DFT results

We ran r2SCAN on a lanthanum-for-silicon substitution in ZrSi2 (No. 63) (most stable of the symmetry-inequivalent sites) and found that its Bader charge of La is 0.96 e, its magnetic moment of La is 0 μB, its relaxation volume is 22.5 Å³, its shortest La-Si distance is 2.77 Å and its shortest La-Zr distance is 2.87 Å.

When interstitial La in amorphous Ti47N33O20 (relaxation started from the biggest holes in the network, averaged over sites) is calculated with r2SCAN (remark: a learned potential made the glass), the Bader charge of La (at rest) is 1.90 e, the Bader volume of La (at rest) is 18.2 Å³, the magnetic moment of La (at rest) is 0 μB and the distance from La to its nearest atom (at rest) is 2.38 Å.

We ran r2SCAN on a lanthanum-for-tantalum substitution in TaC (No. 225) and found that its Bader charge of La is 1.45 e, its magnetic moment of La is 0 μB, its relaxation volume is 13.9 Å³ and its shortest La-C distance is 2.40 Å.

When vacancy-mediated migration of lanthanum in W2C (No. 162) (replacing tungsten, with a tungsten-site vacancy as its partner) is calculated with r2SCAN, the Bader charge of La (in the lowest state) is 1.26 e, the magnetic moment of La (in the lowest state) is 0 μB, the relaxation volume (in the lowest state) is 4.1 Å³, the shortest La-C distance (in the lowest state) is 2.62 Å and the shortest La-W distance (in the lowest state) is 2.78 Å.